DFT results

monoclinic Tl₂CdSnTe₃Se (space group Cm) was studied in r2SCAN, where its average Tl-site bond length (4 nearest neighbors) equals 3.103 Å. monoclinic CdTlGaSe₂Te₂ (space group C2) was studied in r2SCAN, where its average Tl-site bond length (4 nearest neighbors) equals 2.785 Å. monoclinic Sr₃Tl₂As₄ (space group C2/m) was studied in PBEsol, where its average Tl-site bond length (4 nearest neighbors) equals 2.789 Å. monoclinic AgHg₂TlSe₂S₂ (space group Cm) was studied in r2SCAN, where its average Tl-site bond length (4 nearest neighbors) equals 2.629 Å.